Simulation summary

Within PET-MAD-S 1.6 (machine-learned potential), Sc3AlN4 (I4/mmm, no. 139) is found to have a volume per atom of 10.6 Å3/atom. Within GFN1-xTB (tight binding), Ga8P3As5 (R3m, no. 160) is found to have a volume per atom of 23.4 Å3/atom.